ScIrGaAl4 (space group P4/mmm, tetragonal)
functional: r²SCAN
electrons per atom (filled shells, Sc 3d): 2.1
band centre from the Fermi level (filled shells, Sc 3d): -2.30 eV
electrons per atom (filled shells, Ir 5d): 8.2
band centre from the Fermi level (filled shells, Ir 5d): -4.01 eV
electrons per atom (filled shells, Ga 4s): 1.1
band centre from the Fermi level (filled shells, Ga 4s): -6.91 eV

CsNaSnI6 (space group P312, trigonal)
functional: r²SCAN+rVV10
quadrupole coupling size (I): 1001 MHz
highest NQR line (I): 299 MHz

Mg2PtIn8 (space group P4/mmm)
functional: r²SCAN
electrons per atom (filled shells, Pt 5d): 9.0
band centre from the Fermi level (filled shells, Pt 5d): -3.69 eV
electrons per atom (filled shells, In 5s): 1.2
band centre from the Fermi level (filled shells, In 5s): -5.28 eV
electrons per atom (filled shells, In 5p): 2.1
band centre from the Fermi level (filled shells, In 5p): -3.58 eV

Ca2InOsO6 (space group P2_1/c, monoclinic)
functional: HSE06
calculated band gap: 2.4 eV

YCu2ZnGa (space group Imm2, orthorhombic)
functional: r²SCAN
reflectance (450 nm): 40 %
reflectance (550 nm): 63 %
reflectance (633 nm): 76 %
reflectance (650 nm): 77 %

RbNaCdSe2 (space group P3m1, trigonal)
functional: r²SCAN+rVV10 shifted to the HSE06 gap
calculated onset above band gap: 0.08 eV
onset of direct absorption at 10 per μm: 2.99 eV
direct absorption at 589 nm: 2.7 per μm
efficiency of an ideal solar cell 0.5 μm thick by direct absorption: 25.7 %

Y2ScAlC (space group P4/mmm, tetragonal)
functional: r²SCAN
resistivity times mean free path along worst axis: 204 ×10⁻¹⁶ Ω m²

ScRhIrSi2 (space group I-4m2, tetragonal)
functional: r²SCAN
mean Bader basin volume (Sc): 11.3 Å³
mean Bader basin volume (Rh): 18.5 Å³
mean Bader basin volume (Ir): 22.6 Å³
mean Bader basin volume (Si): 12.5 Å³

TaNb3Ga2C2 (space group P3m1)
functional: r²SCAN
permittivity at 633 nm (ε1): 8.0
permittivity at 633 nm (ε2): 17

Sc3V3Ru10B4 (space group Amm2, orthorhombic)
functional: r²SCAN
plasma frequency: 3.09 eV
rms Fermi velocity: 2.71 ×10⁵ m/s
resistivity times mean free path: 15.0 ×10⁻¹⁶ Ω m²
lowest plasma frequency: 2.13 eV
highest plasma frequency: 4.38 eV
resistivity times mean free path along best axis: 7.57 ×10⁻¹⁶ Ω m²

Tl2SrZrSe4 (space group P2/m, monoclinic)
functional: r²SCAN+rVV10
volume: 29 Å³/atom

TcAuAl2 (space group P4/mmm, tetragonal)
functional: r²SCAN
interband ε2 (0.5 eV): 15
interband ε2 (0.75 eV): 13
interband ε2 (1 eV): 12
interband ε2 (1.25 eV): 10
interband ε2 (1.5 eV): 14
interband ε2 (2 eV): 17

Zr(HPO3)2 (space group P-3, trigonal)
functional: r²SCAN + spin-orbit coupling
r2SCAN gap with the coupling: 5.03 eV

Ca3C3Br2 (space group Cmcm, orthorhombic)
functional: r²SCAN
volume: 20 Å³/atom

TiNi2Zn (space group P4/mmm)
functional: r²SCAN
states at the Fermi level per eV per atom of its element (Ti 3d): 0.99
states at the Fermi level per eV per atom of its element (Ni 3d): 0.65
states at the Fermi level per eV per atom of its element (Zn 3d): 0.011

Cr5Al8 (space group R3m, rhombohedral)
functional: r²SCAN
states at the Fermi level: 0.28 per eV per atom

Sr2AlSi (space group Amm2, orthorhombic)
functional: r²SCAN
mean Bader charge (Sr): 1.30 e
mean Bader charge (Al): -0.28 e
mean Bader charge (Si): -2.33 e

PdGa2I4Br2Cl2 (space group C2/m, monoclinic)
functional: r²SCAN+rVV10
nearest neighbours (Ga–Cl): 2.15 Å
nearest neighbours (Ga–Br): 2.31 Å
nearest neighbours (Ga–I): 2.61 Å
nearest neighbours (Pd–I): 2.63 Å

PuRu3B2 (space group P6/mmm, hexagonal)
functional: r²SCAN
states at the Fermi level: 0.89 per eV per atom

BaHgSnS4 (space group Ama2)
functional: r²SCAN+rVV10
mean Bader basin volume (Ba): 27.0 Å³
mean Bader basin volume (Hg): 24.6 Å³
mean Bader basin volume (Sn): 17.7 Å³
mean Bader basin volume (S): 30.8 Å³

Y2MgNiO6 (space group P2_1/c, monoclinic)
functional: r²SCAN+U
electrons per atom (filled shells, Y 4d): 1.2
band centre from the valence band top (filled shells, Y 4d): -2.46 eV
electrons per atom (filled shells, Ni 3d): 7.9
band centre from the valence band top (filled shells, Ni 3d): -3.56 eV
electrons per atom (filled shells, O 2p): 5.0
band centre from the valence band top (filled shells, O 2p): -1.97 eV

LiCaAl3N4 (space group I41/a)
functional: r²SCAN
quadrupole coupling size (Ca): 3.61 MHz
highest NQR line (Ca): 0.762 MHz

Rb2NpPu2Se6 (space group C2/m)
functional: r²SCAN+rVV10
other spins edge below the valence band top: 1.14 eV
other spins edge above the conduction band bottom: 0.95 eV

LaCoRh2B (space group P4/mmm, tetragonal)
functional: r²SCAN
unscreened plasma energy of free electrons: 3.50 eV
least unscreened plasma energy over polarisations: 3.40 eV
lowest plasmon: 13.49 eV
sunlight absorbed by an opaque piece: 49 %
daylight through a 10 nm film: 18 %
width of hyperbolic range: 0.00 eV